Compound  Space group  System  Functional  Calculated direct band gap [eV]  measured
tungstenite (tungsten disulfide)  P6_3/mmc  at 1.5 GPa  r2SCAN+D3(BJ)  1.923  WS2 (P63/mmc) at ambient pressure: smallest direct gap = 2.0 eV (300 K, A exciton transition energy, exciton binding not added)
GaAlN2  Pmn21  -1.5% biaxial strain in the (001) plane  HSE06 hybrid DFT  4.354  -